Simulation summary

In4NAs3 (R3m, #160); GGA-PBE; volume 26.0 Å3/atom
HfCrAlC (P63mc); PET-OMat-S (machine-learned potential); volume 13.9 Å3/atom